First-principles data

Crystal & System & Functional & Remark & Mean bond length of OH with 3 nearest-neighbour cations at the face of lower vacuum energy [Å] & Mean QTAIM charge of OH bonded to 3 cations at the surface with the lower vacuum energy level [e] \\
\hline
unsupported (100) nanosheet comprising 8 cationic layers of t-HfO$_2$ (P42/nmc) & 4 adsorbed H$_2$O per face per 37 Å² surface unit cell, indices based on a 3.6 × 3.6 × 5.2 Å unit cell & r2SCAN+rVV10 & not checked against measurements; it may have no barrier to the lower form; some molecules are loosely bound and turn easily; sensitive to the arrangement of H; only metastable & 2.29 & -0.70 \\